Computed values

compound & space group & method & result \\
\hline
MgRh$_{3}$Sn$_{2}$ & Cmmm, #65 & DFT-r2SCAN & mean atoms-in-molecules (AIM) basin volume for Mg 5.3 Å3; mean atoms-in-molecules (AIM) basin volume for Rh 19.5 Å3; mean atoms-in-molecules (AIM) basin volume for Sn 16.4 Å3 \\
La$_{3}$Ir$_{4}$Ga$_{7}$ & C2/m, #12 & DFT-r2SCAN & mean atoms-in-molecules (AIM) basin volume for La 20.3 Å3; mean atoms-in-molecules (AIM) basin volume for Ir 24.4 Å3; mean atoms-in-molecules (AIM) basin volume for Ga 16.0 Å3 \\
AgPdTe$_{3}$ & P$\bar{1}$, #2 & r2SCAN+rVV10 & mean atoms-in-molecules (AIM) basin volume for Ag 21.4 Å3; mean atoms-in-molecules (AIM) basin volume for Pd 18.4 Å3; mean atoms-in-molecules (AIM) basin volume for Te 29.9 Å3 \\
Ag$_{2}$InGaS$_{4}$ & I$\bar{4}$, #82 & DFT-r2SCAN & mean atoms-in-molecules (AIM) basin volume for Ag 22.3 Å3; mean atoms-in-molecules (AIM) basin volume for In 18.8 Å3; mean atoms-in-molecules (AIM) basin volume for Ga 12.6 Å3; mean atoms-in-molecules (AIM) basin volume for S 27.1 Å3 \\
ScMgRuPd & P4mm, #99 & DFT-r2SCAN & mean atoms-in-molecules (AIM) basin volume for Sc 10.2 Å3; mean atoms-in-molecules (AIM) basin volume for Mg 5.5 Å3; mean atoms-in-molecules (AIM) basin volume for Ru 24.6 Å3; mean atoms-in-molecules (AIM) basin volume for Pd 24.4 Å3 \\
Y$_{5}$Co$_{2}$Al$_{2}$ & Pbam, #55 & DFT-r2SCAN & mean atoms-in-molecules (AIM) basin volume for Y 20.0 Å3; mean atoms-in-molecules (AIM) basin volume for Co 22.5 Å3; mean atoms-in-molecules (AIM) basin volume for Al 30.9 Å3 \\
V$_{5}$W$_{2}$Ir & I4/mmm, #139 & DFT-r2SCAN & mean atoms-in-molecules (AIM) basin volume for V 10.5 Å3; mean atoms-in-molecules (AIM) basin volume for W 18.6 Å3; mean atoms-in-molecules (AIM) basin volume for Ir 21.4 Å3 \\
Ti$_{2}$Co$_{3}$Ni & R$\bar{3}$m, #166 & DFT-r2SCAN & mean atoms-in-molecules (AIM) basin volume for Ti 10.4 Å3; mean atoms-in-molecules (AIM) basin volume for Co 13.4 Å3; mean atoms-in-molecules (AIM) basin volume for Ni 13.8 Å3 \\